{"compound": "As1 Ga3 N1 P1", "space_group": "No. 156", "method": "PET-OMat-S (machine-learned potential)", "G_VRH [GPa]": 43.35, "aggregate Young's modulus Y (VRH) [GPa]": 110.0, "elastic stiffness c11 [GPa]": 133.1, "elastic stiffness c12 [GPa]": 50.67, "elastic stiffness c13 [GPa]": 41.92, "elastic stiffness c33 [GPa]": 179.8}
{"compound": "Ge7 Pb1", "space_group": "No. 156", "method": "PBEsol", "average volume per atom [Å3/atom]": 24.8}
{"compound": "Sn1 V1 Zr1", "space_group": "No. 139", "method": "PET-OMat-S (machine-learned potential)", "elastic stiffness c44 [GPa]": 59.77, "Poisson's ratio ν_H in the Hill approximation": 0.309}
{"compound": "B3 N1 P2", "space_group": "No. 44", "method": "r2SCAN", "longest P–X distance (X = first-shell neighbor) [Å]": 1.970}
{"compound": "Pd4 Pt4 Zr1", "space_group": "No. 8", "method": "r2SCAN", "theoretical bandgap [eV]": 0.00}
{"compound": "MgCd2Te3", "space_group": "Cmc21", "method": "HSE06", "theoretical smallest valence-to-conduction band gap at the same k-point [eV]": 2.142}
{"compound": "fluorite-type nickel disilicide", "system": "biaxially strained by +1.5% in the (110) plane", "method": "GFN1-xTB (tight binding)", "E(ε) − E(0) [meV/atom]": 1.840, "avg. in-plane stress (+ = tension) [GPa]": 1.184}
{"compound": "Be1 Cd1 S1 Se1", "space_group": "No. 160", "method": "r2SCAN", "theoretical smallest valence-to-conduction band gap at the same k-point [eV]": 1.603}
{"compound": "Ti4 Zn1", "space_group": "No. 139", "system": "under biaxial strain of +2.4% in the (100) plane, other dimensions fixed", "method": "LDA", "near-Fermi-level density of states (DOS, window half-width ≈ 0.2 eV) [states/eV per atom]": 1.402}
{"compound": "I2 Lu2 Pb1", "space_group": "No. 166", "method": "r²SCAN+D3(BJ)", "wavenumber of the lowest-lying optical phonon at the Brillouin zone centre (negative if imaginary) [cm-1]": 55.88}
{"compound": "Al1 Si1 Y1 Zn2", "space_group": "No. 44", "method": "LDA", "average volume per atom [Å3/atom]": 16.6}
{"compound": "Ba3 Fe2 O9 Pb1", "space_group": "No. 164", "method": "r²SCAN+rVV10", "remark": "not the ground state", "ΔH_f [eV per atom]": -2.17}
{"compound": "Al2 Mg1 O6 Zn2", "space_group": "No. 160", "method": "optB88-vdW", "average volume per atom [Å3/atom]": 10.9}
{"compound": "Al1 Mn4 Nb1", "space_group": "No. 216", "method": "MACE-MPA-0 (machine-learned potential)", "remark": "without LO-TO splitting", "highest optical phonon frequency at Γ [cm-1]": 262}
{"compound": "Mo1 Ni2 Ti3", "space_group": "No. 123", "method": "EAM (force field)", "remark": "doubtful: it relaxed to a cell whose proportions differ from the given one's by over 8%", "average volume per atom [Å3/atom]": 15.1}
{"compound": "Cu1 Rh2 Ta1", "space_group": "No. 47", "method": "r2SCAN", "ΔH_f [eV per atom]": -0.46}